{"formula": "ordered Hf₀.₅Zr₀.₅O₂", "sg": "#2", "case": "substitutional Co on the Hf site, ordered alloy", "xc": "r2SCAN", "remark": "this charge state isn't settled", "distance between Co and its nearest neighbor O in the +3 charge state [Å]": 1.67, "off-center distance of the Co dopant, charge state +3 [Å]": 0.62, "distance between Co and its nearest neighbor O in the +2 charge state [Å]": 1.72, "off-center distance of the Co dopant, charge state +2 [Å]": 0.61}